Simulation summary

Compound & Case & Theory & Remark & Result \\
\hline
hydroxyl-covered anatase TiO$_{2}$(001) with a terminal OH density of 4.7 × 10¹⁴ cm⁻² & surface Ti atom (bonded to 4 O, and to S of the adsorbate; 1.5 Å below the adsorbate-free surface's top heavy atom) beside the adsorbed product of the step OH* + H2S → SH* + H2O, coverage 0.78 per nm² & PBEsol ΔSCF on r2SCAN+rVV10 geometries & its lab check passed, but had no case like this; the real surface's full reconstruction is left out; the product may have lower forms; less sure for a transition metal in a compound & core-level Ti 2p3/2 binding-energy shift (relative to the substrate's own line) -0.42 eV \\
clean Ru(0001) surface & Ti atom (bonded to 4 O) of intact adsorbed Ti(OiPr)4, coverage 0.63 per nm² & r2SCAN ΔSCF on r2SCAN+rVV10 geometries & not checked against measurements; less sure for a transition metal in a compound & core-level Ti 2p3/2 binding-energy shift (relative to Ti bonded to 4 O in gaseous Ti(OiPr)4, after adding the adsorbate-free surface's work function) -1.31 eV; initial-state part of the Ti 2p3/2 shift (relative to Ti bonded to 4 O in gaseous Ti(OiPr)4, after adding the adsorbate-free surface's work function) 2.10 eV; final-state (screening) part of the Ti 2p3/2 shift (relative to Ti bonded to 4 O in gaseous Ti(OiPr)4, after adding the adsorbate-free surface's work function) -3.41 eV \\
bare (111) slab of bixbyite-phase In$_{2}$O$_{3}$ & Ti atom (in Cl3Ti; bonded to 3 Cl, and to 3 O of the surface) of reacted TiCl4 (split into Cl3Ti (on In and O) and Cl (on In)), coverage 0.56 per nm² & r2SCAN ΔSCF on r2SCAN+rVV10 geometries & not checked against measurements; other products may be lower; less sure, as electrons probably drifted into a level that the hole pulls down; less sure for a transition metal in a compound & core-level Ti 2p3/2 binding-energy shift (relative to Ti bonded to 4 Cl in gaseous TiCl4) -1.95 eV; final-state (screening) part of the Ti 2p3/2 shift (relative to Ti bonded to 4 Cl in gaseous TiCl4) -1.56 eV \\
bare C54-TiSi2(001) & surface Ti atom (bonded to 8 Si, and to Cl and P of the adsorbate; 0.1 Å above the adsorbate-free surface's top heavy atom) beside reacted PCl3 (split into P (on Si and Ti) and 3 × Cl (on Ti)), coverage 0.64 per nm² & RPBE ΔSCF on r2SCAN+rVV10 geometries & its lab check passed, but had no case like this; the thin slab distorts; the surface is metastable, as it has a lower form; other products may be lower & core-level Ti 2p3/2 binding-energy shift (relative to the substrate's own line) 0.90 eV \\
bare TiN (100) substrate & surface Ti atom (bonded to 5 N, and to Si of the adsorbate; level with the adsorbate-free surface's top heavy atom) beside the adsorbed product of the step SiH3(NiPr2) → SiH3* + NiPr2*, coverage 0.86 per nm² & r2SCAN ΔSCF on r2SCAN+rVV10 geometries & its lab check passed, but had no case like this; the product may have lower forms & core-level Ti 2p3/2 binding-energy shift (relative to the substrate's own line) 0.17 eV; initial-state part of the Ti 2p3/2 shift (relative to the substrate's own line) 0.17 eV; final-state (screening) part of the Ti 2p3/2 shift (relative to the substrate's own line) 0.00 eV \\
chlorinated α-Al$_{2}$O$_{3}$(0001) slab with a terminal Cl density of 5.1 nm⁻² and a bridging OH density of 5.1 nm⁻² & Ti atom (in C9H21O3Ti; bonded to 3 O, and to 3 O of the surface) of the adsorbed product of the step O-H* + Ti(OiPr)4 → O-Ti(OiPr)3* + iPrOH, coverage 0.73 per nm² & r2SCAN ΔSCF on r2SCAN+rVV10 geometries & not checked against measurements; the product may have lower forms; less sure, as electrons probably drifted into a level that the hole pulls down; less sure for a transition metal in a compound & core-level Ti 2p3/2 binding-energy shift (relative to Ti bonded to 4 O in gaseous Ti(OiPr)4) 2.48 eV; final-state (screening) part of the Ti 2p3/2 shift (relative to Ti bonded to 4 O in gaseous Ti(OiPr)4) -1.44 eV \\